DFT-r2SCAN predicts that the (110) MgCd2MnTe4 surface (No. 82) has a surface energy σ of 0.33 J/m^2.
DFT-r2SCAN predicts that CaMg2AsP (P2/c) has a total magnetic moment per atom of 0.00 μB per atom.
DFT-HSE06 gives Gd16O25 (No. 146) a computed bandgap of 0.16 eV.
DFT-r2SCAN predicts that CeN2 (No. 15) has a bulk elastic modulus of 124 GPa.